Calculations on RbMgH3 (space group Pm-3m) with DFT (r2SCAN) (remark: without LO-TO splitting) yield a highest Γ-point phonon frequency of 1071 cm-1.
Calculations on LuPaO4 (space group I4_1/amd) with DFT (r2SCAN) (remark: without LO-TO splitting) yield a highest Γ-point phonon frequency of 674 cm-1.
Calculations on Li2PdCl6 (space group R-3) with HSE06+D3 (remark: without LO-TO splitting) yield a highest Γ-point phonon frequency of 377 cm-1.
Calculations on GaAlO3 (space group Pna2_1) with DFT (r2SCAN) (remark: without LO-TO splitting) yield a highest Γ-point phonon frequency of 855 cm-1.